compound & space group & case & method & volume [Å³/atom] \\
\hline
Ca$_{6}$MgCd$_{3}$Al$_{2}$ & I4mm & - & SevenNet-0 (machine-learned potential) & 28.3 \\
eta-Ti3N2 & R-3m & - & hybrid DFT (HSE06) & 11.2 \\
SrMgS$_{2}$O$_{8}$ & R-3 & - & PET-MAD-S 1.6+D3(BJ) (machine-learned potential) & 11.5 \\
RbAlPH & P6$_{3}$mc & +3% (0001) biaxial strain & DFT (r2SCAN) & 22.7 \\
HfS3 & P21/m & +1% uniaxial strain along [100] & PET-OMat-S+D3(BJ) (machine-learned potential) & 20.0 \\
Y$_{2}$AuGe & Amm2 & - & DFT-PBEsol & 23.0 \\
MoFeCoSi & F-43m & - & DFT-PBEsol & 11.8 \\
AcCuF$_{6}$ & C2/m & at 10 GPa & HISS & 11.7 \\